[rev-vdW-DF2] CCHCHCHCHC adsorbed on the Ru(0001) surface (remark: this method missed its lab check): formation energy relative to CH4(g) and H2(g) = 4.92 eV
[r2SCAN+rVV10//rev-vdW-DF2] CH2OH adspecies on the Si termination of Mo5Si3(110) (remark: the same calculation in rev-vdW-DF2 missed its lab check): formation energy referenced to gas-phase CH4, H2O and H2 = 0.95 eV
[HISS] substitutional Cl at the O site in a-InGaZnO with In:Ga:Zn = 5:1:3, averaged across sites, EF at the CBM, relative to half the Cl2 and half the O2 energies (remark: a learned potential made the glass; not checked against measurements; some sites trap no further electrons): formation energy in charge state +1 = 1.85 eV
[optB88-vdW//rev-vdW-DF2] Ni(Me-amd) adsorbed on Al/Ni-terminated NiAl(110) precovered with 12.8 Al per nm², 0.94 nm² cell, Me-amd: N,N'-dimethylacetamidinate (remark: the same calculation in rev-vdW-DF2 missed its lab check on clean surfaces): formation energy w.r.t. Ni(s) + CH4(g) + NH3(g) + H2(g) = 2.00 eV, shift in adsorption energy vs. the clean surface (positive if weaker) = -1.68 eV
[r2SCAN+rVV10//rev-vdW-DF2] Mo(PF3)4 adsorbed on Mo(110) (remark: the same calculation in rev-vdW-DF2 missed its lab check): formation energy w.r.t. Mo(s) + HF(g) + PH3(g) + H2(g) = -10.91 eV
[r2SCAN+rVV10//rev-vdW-DF2] CH2C(O)CHCCHCH adsorbed on the Rh(111) surface (remark: the same calculation in rev-vdW-DF2 missed its lab check; the slab's lower magnetic state isn't used): formation energy referenced to gas-phase CH4, H2O and H2 = 5.93 eV
[optB88-vdW//rev-vdW-DF2] SiH adsorbed on the Co(0001) surface (remark: the same calculation in rev-vdW-DF2 missed its lab check): formation energy relative to SiH4(g) and H2(g) = -0.88 eV
[r2SCAN+rVV10] O vacancy near the interface of amorphous HfO2 on one-layer WSe2, in a-HfO2, 5.0 Å from interface 2, site bonded to 3 Hf, EF at the monolayer WSe2 VBM, referenced to molecular O2 (remark: one site in one model; the defect moves or rebonds away from this site; a lower structure may be missing; not checked against measurements): defect formation energy in charge state +2 = 3.44 eV
[rev-vdW-DF2] SiClOC(CH3)(CHC(CH3)(O)) adsorbed on Ni/Si-terminated NiSi(010) (axes b < a < c) (remark: this method missed its lab check): formation energy relative to CH4(g), H2O(g), SiH4(g), HCl(g) and H2(g) = 0.91 eV
[r2SCAN] interstitial O in amorphous InGaZnO4 of low density (5.24 g/cm³), at a site where it rests at charge 0 as a peroxide ion, with O bonded to Ga at 1.99 Å, In at 2.21 Å, and O bonded to Zn at 2.07 Å, In at 2.25 Å, Zn at 2.29 Å, Fermi level at the conduction band minimum, against ½O2 (remark: a learned potential made the glass; not checked against measurements, and a related check on crystals missed; one site in one model): formation energy in charge state 0 = 0.63 eV
[HSE06] substitutional F at the O site in a-InGaZnO with In:Ga:Zn = 10:1:1, O site originally coordinated by three In at 2.07, 2.10 and 2.16 Å, Fermi level at the CBM, relative to ½F2 and ½O2 (remark: a learned potential made the glass; not checked against measurements; one site in one model): formation energy in charge state +1 = -1.58 eV
[r2SCAN] substitutional F at the O site in a-InGaZnO with In:Ga:Zn = 2:1:2, O site originally coordinated by Ga (1.90 Å) and two In (2.04, 2.11 Å), EF at the CBM, referenced to ½F2 and ½O2 (remark: a learned potential made the glass; not checked against measurements; one site in one model; in a larger cell the conduction band may take its electrons): formation energy in charge state -1 = 0.51 eV
[rev-vdW-DF2] atomic C on Ir(111) (remark: this method missed its lab check): formation energy relative to CH4(g) and H2(g) = 1.38 eV
[rev-vdW-DF2] CH3N(CH2)CH3 adsorbed on the Cu(111) surface (remark: this method missed its lab check): formation energy referenced to gas-phase CH4, NH3 and H2 = 2.75 eV
[HSE06 (relaxed in HSE06)] interstitial F in amorphous In-Ga-Zn oxide (In:Ga:Zn = 2:2:1), at a site where it rests at charge -1 as a fluoride ion, with F bonded to Zn at 2.09 Å, In at 2.27 Å, In at 2.32 Å, Fermi level at the conduction band minimum, against ½F2 (remark: a learned potential made the glass; not checked against measurements; one site in one model): formation energy in charge state -1 = -3.36 eV
[DD-PBE0] an interstitial N2 molecule in amorphous Ga-Zn oxide (Ga:Zn = 1:1), at a site beside a void where it rests at charge 0 as an N2 molecule, with N bonded to no metal, and N bonded to Zn at 2.21 Å, Fermi level at the conduction band minimum, against N2 gas (remark: a learned potential made the glass; not checked against measurements; without dispersion; one site in one model): formation energy in charge state 0 = 0.90 eV
[rev-vdW-DF2] cyclic surface species cyclo[C(CCH)CCHCHCH] on the mixed aluminum/cobalt-terminated CoAl(110) face (remark: this method missed its lab check): formation energy relative to CH4(g) and H2(g) = 7.72 eV
[rev-vdW-DF2] SiClI2 adsorbate on the Co/Si-terminated CoSi(100) facet (remark: this method missed its lab check): formation energy relative to HCl(g), SiH4(g), HI(g) and H2(g) = -4.66 eV
[r2SCAN] amorphous indium zinc oxide (In:Zn = 1:3 in atomic ratio) with interstitial fluorine, fluoride bridging three Zn atoms when the charge is -1, Zn–F bonds 2.04 Å, 2.09 Å and 2.26 Å long, EF at the conduction band bottom, F chemical potential taken from ½F2 (remark: a learned potential made the glass; not checked against measurements; one site in one model): formation energy in charge state -1 = -3.08 eV
[DD-PBE0] substitutional F at the O site in a-InGaZnO with In:Ga:Zn = 3:1:1, O site originally coordinated by Zn (1.92 Å) and two In (2.06, 2.08 Å), EF at the CBM, referenced to ½F2 and ½O2 (remark: a learned potential made the glass; not checked against measurements; one site in one model; the ion has left its site, so it's more like an interstitial near a neutral vacancy): formation energy in charge state -1 = -0.56 eV
[r2SCAN] amorphous indium zinc oxide (In:Zn = 2:1 in atomic ratio) with interstitial chlorine, site where it sits as a chloride ion in charge state -1, Cl bonded to Zn at 2.35 Å and In at 2.48 Å, EF at the CBM, relative to ½Cl2 (remark: a learned potential made the glass; not checked against measurements; one site in one model; includes a lasting rearrangement of the glass): formation energy in charge state -1 = -0.37 eV
[HSE06] N on O's site in amorphous In-Ga-Zn oxide (In:Ga:Zn = 2:1:3), at an O site originally bonded to In at 2.19 Å, In at 2.22 Å, In at 2.23 Å, In at 2.25 Å, Fermi level at the conduction band minimum, against ½N2 and ½O2 (remark: a learned potential made the glass; not checked against measurements, and a related check on crystals missed; a single hole may be bound too weakly; one site in one model; includes a lasting rearrangement of the glass): formation energy in charge state 0 = 4.79 eV
[RPBE//rev-vdW-DF2] SiClN(CH3)2/MoSi2(10-11) (hexagonal phase, Si termination) (remark: the same calculation in rev-vdW-DF2 missed its lab check): formation energy relative to CH4(g), NH3(g), SiH4(g), HCl(g) and H2(g) = 0.92 eV
[optB88-vdW//rev-vdW-DF2] Cp adsorbed on Al/Rh-terminated RhAl(110) (remark: the same calculation in rev-vdW-DF2 missed its lab check): formation energy relative to CH4(g) and H2(g) = 4.94 eV
[RPBE//rev-vdW-DF2] Sc(acac) adsorbed on Al/Sc-terminated Al3Sc(111), acac: acetylacetonate (remark: the same calculation in rev-vdW-DF2 missed its lab check): formation energy w.r.t. Sc(s) + CH4(g) + H2O(g) + H2(g) = 3.52 eV
[rev-vdW-DF2] CH3CHC adsorption on Ru/Si-terminated CsCl-type RuSi(110) (remark: this method missed its lab check): formation energy relative to CH4(g) and H2(g) = 2.66 eV
[HISS] an O vacancy near the interface of amorphous HfO2 on amorphous InGaZnO4, 0.9 Å into the amorphous InGaZnO4 from interface 2, at a site bonded to 2 Ga + 1 Hf, Fermi level at the VBM of amorphous InGaZnO4, against O2 molecules (remark: one site in one model; a nearby site is lower; a lower state of another sort isn't counted; a lower structure may be missing; not checked against measurements): defect formation energy in charge state +2 = -3.46 eV
[rev-vdW-DF2] Rh(CH3C(O)CHC(CH2)O)(acac) adsorbed on Si-terminated MnP-type RhSi(011) (axes b < a < c), acac: acetylacetonate (remark: this method missed its lab check): formation energy w.r.t. Rh(s) + CH4(g) + H2O(g) + H2(g) = 8.75 eV
[rev-vdW-DF2] Hf(N(CH3)2)(NH2) adspecies on the (100) surface of Hf/N-terminated HfN (remark: this method missed its lab check; the program warned about an electronic state): formation energy w.r.t. Hf(s) + CH4(g) + NH3(g) + H2(g) = -0.57 eV
[DD-PBE0] one F atom replacing one O atom in amorphous In-Zn oxide (In:Zn atomic ratio 1:5), site: O, original neighbors: Zn 1.90 Å, Zn 1.91 Å, Zn 1.92 Å, In 2.30 Å, Fermi level: CBM, reference states: ½F2 and ½O2 (remark: a learned potential made the glass; not checked against measurements; one site in one model; may include the glass's own relaxation; the ion has left its site, so it's more like an interstitial near a neutral vacancy): formation energy in charge state -1 = 0.00 eV
[HSE06] near-interfacial V_Si center in a SiO2-on-Si(110) stack, 1.0 Å into the Si from interface 1, at a site bonded to 1 O + 3 Si, Fermi level at the VBM of Si, against Si (remark: one site in one model; includes a wider rearrangement of the stack; not checked against measurements): defect formation energy in charge state +1 = 1.95 eV, defect formation energy in charge state 0 = 2.06 eV, defect formation energy in charge state -1 = 3.18 eV, defect formation energy in charge state -2 = 4.71 eV
[optB88-vdW//rev-vdW-DF2] SiHCl on Si-terminated C54-TiSi2(111) (remark: the same calculation in rev-vdW-DF2 missed its lab check; some starts fell apart, so it may be short-lived): formation energy referenced to gas-phase SiH4, HCl and H2 = -1.28 eV